WC run on Sc3AlO6 (space group #146) (remark: doubtful) finished: harmonic average of the effective mass of holes over crystal directions = 1.236 m₀
PBE+D3(BJ) run on Bi3SbTe6 (space group #160), -1% biaxial strain parallel to (001) (remark: doubtful: the gap is so narrow that the bands may be inverted) finished: harmonic average of the effective mass of holes over crystal directions = 0.054 m₀